Computed values

O dangling bond (backed by two Hf) with Cl in place of the O near the interface of amorphous HfO2 on monolayer WSe2, at a depth of 1.5 Å in amorphous HfO2 from interface 1 | r2SCAN+rVV10 (remark: one site in one model; not checked against measurements) | passivation reaction energy (negative if exothermic) exchanging atoms with Cl2 molecules and O2 molecules (Fermi level at mid-gap of monolayer WSe2) 1.47 eV